First-principles data

Task: estimate the r2SCAN+D4 result for ZrPtGe in Pnma.
Answer: formation enthalpy -1.07 eV per atom

Q: What does DFT (r2SCAN) give for LuMg₂B₆ in P6/mmm?
A: The formation enthalpy is -0.38 eV per atom.

Task: estimate the DFT (r2SCAN) result for Pb(BF₄)F in Cm.
Answer: formation enthalpy -2.85 eV per atom

Task: estimate the r2SCAN+rVV10 result for silver(I) nitrite (AgNO₂) in Imm2.
Answer: formation enthalpy -0.18 eV per atom
When AgNO2 (Imm2) is measured, the formation enthalpy is -44.36 kJ/mol (298.15 K).

Q: What does DFT (r2SCAN) give for Zr₃Ti₃WSb₂ in P6̄2m?
A: The formation enthalpy is -0.44 eV per atom.

Task: estimate the HSE06+D3 result for sodium lithium carbonate (NaLiCO₃) in P6₃/m.
Answer: formation enthalpy -1.94 eV per atom

Task: estimate the optB86b-vdW result for nitryl chloride (NO₂Cl) in P2₁.
Answer: formation enthalpy -0.28 eV per atom

Task: estimate the DFT (r2SCAN) result for RbF·H₂O in Pnma.
Answer: formation enthalpy -1.80 eV per atom